DFT results

LiRuBi2O6 [R3], neutral Bi vacancy (site 1 of 2), 30-atom cell, from the pure elements | HSE (remark: not the ground state; doubtful: it includes the strain energy of another functional's geometry) | E_form 5.77 eV
Rb2KRhCl6 [P-3m1, No. 164], neutral H_i defect, 30-atom host supercell, chemical potentials taken from the elemental phases | GGA-PBEsol | E_form 1.19 eV
Hf2SnGeO8 [Cmm2, No. 35], neutral Sn_Ge defect, 48-atom host supercell, chemical potentials taken from the elemental phases | AM05 (remark: doubtful: it includes the strain energy of another functional's geometry) | E_form -0.27 eV
WTiMo2S8 [P3m1], neutral W-on-Mo antisite (site 2 of 2), 36-atom cell, from the pure elements | optB88-vdW (remark: doubtful: it includes the strain energy of another functional's geometry) | E_form 0.24 eV
ScHfPt4In2 [P-6m2], neutral In-on-Pt antisite (next to 1 Hf, 3 In, 4 Pt and 3 Sc), 32-atom cell, from the pure elements | GAM (remark: doubtful: it includes the strain energy of another functional's geometry) | E_form 1.30 eV
Co5Pd4Ni3 [Cm, No. 8], neutral V_Co defect (next to 4 Co, 3 Ni and 4 Pd), 36-atom host supercell, chemical potentials taken from the elemental phases | r²SCAN (remark: doubtful: it includes the strain energy of another functional's geometry) | E_form 0.99 eV
Zr8C3N4 [C2/m], neutral C-on-N antisite (site 2 of 3), 30-atom cell, from the pure elements | PET-OMat-S (machine-learned potential) | E_form 1.61 eV
MnNi2Zn [P4/mmm, No. 123], neutral V_Ni defect, 32-atom host supercell, chemical potentials taken from the elemental phases | GGA-PBEsol (remark: doubtful: it relaxed to a cell whose proportions differ from the given one's by over 8%) | E_form 1.57 eV
ScCuIn [P63/mmc], neutral Sc interstitial, 36-atom cell, from the pure elements | BEEF-vdW (remark: doubtful: it includes the strain energy of another functional's geometry) | E_form 1.59 eV
Ir4InSe8 [I-4m2, No. 119], neutral In_Se defect (3-fold site), 26-atom host supercell, chemical potentials taken from the elemental phases | SevenNet-l3i5 (machine-learned potential) | E_form 0.74 eV
Pb6S4SeTe [Cm, No. 8], neutral V_Pb defect (next to 5 S), 36-atom host supercell, chemical potentials taken from the elemental phases | vdW-DF (remark: doubtful: it includes the strain energy of another functional's geometry) | E_form 2.17 eV
Y8PtSe3S4 [R-3m], neutral Se-on-S antisite (site 1 of 2), 64-atom cell, from the pure elements | rMS-RPBEl (remark: doubtful: it includes the strain energy of another functional's geometry) | E_form 0.25 eV